Compound  Symmetry  Case  Method  Remark  Calculated widest gap near the Fermi level [eV]  Calculated gap between filled and empty levels [eV]
orthorhombic In3Ga5P8  Amm2, orthorhombic  Va(P)⁰ center (site 2 of 5), 32-atom host supercell  DFT (PBEsol)  doubtful: the moment doesn't fit the electron count, so bands are partly filled on this k-mesh  0.353  0.000